atomic Cu adsorbed on Al-terminated θ-CuAl2(001) precovered with 6.2 C2H5 per nm², periodic surface cell of 1.46 square nanometres by rev-vdW-DF2 (remark: the surface itself rearranges; the layer rearranges into a lower form than its reference; an adsorbed atom has sunk below the surface) => closest Cu(ads)–Al(surf) contact 2.37 Å, shortest bond from adsorbate Cu to surface Cu 2.62 Å